| formula | case | theory | remark | defect formation energy at the boundary minus that of the same defect in bulk CuAl2 [eV] |
|---|---|---|---|---|
| diffusion of the interstitial O along the (101)[010] symmetric tilt grain boundary in θ-CuAl2 | - | RPBE | not checked against measurements; a lower structure of the clean boundary exists | -0.50 |
| diffusion of the interstitial C along the coincidence interface of Al-terminated θ-CuAl2(001) with TiN(001) | 1:4 supercell match, relative rotation 0°, with the strain (0.3% and 0.3%) applied to TiN | DFT (PBEsol) | the same calculation in r2SCAN missed its lab check; an idealized interface | 0.04 |